| Formula | System | Method | Remark | ΔE_seg for the preferred segregation site, vs an interstitial site in bulk NiSi (<0 = bound) [eV] |
|---|---|---|---|---|
| (101) twin boundary in MnP-type NiSi with interstitial N | Γ = 1/1.01 atoms/nm² | PBEsol | not checked against measurements | -1.12 |